formula	symmetry	functional	softest optical mode frequency at q = 0 (negative if unstable) [1/cm]
Pb4SnSTe4	R-3m	PET-OMAD-S (machine-learned potential)	31.29
Zr2SnP	P63/mmc	PET-OMat-S (machine-learned potential)	69.49